Computed values

With PBEsol on r2SCAN+rVV10 geometries, we obtain for perovskite SrHfO₃ with 2 Er substituting for Hf and 1 O vacancy per 8 formula units (cell relaxed to zero stress, most favorable configuration found, in space group Pm, pseudocubic coordinate system with a ≤ b ≤ c) (remark: not checked against measurements) a site-averaged aa component of the Er Born effective charge tensor of 2.86 e, an average Born effective charge of Er along the b axis of 4.22 e, an average c-axis Born charge of erbium of 4.27 e, a site-averaged aa component of the O Born effective charge tensor of -2.61 e, an average Born effective charge of O along the b axis of -2.66 e and an average c-axis Born charge of oxygen of -2.66 e.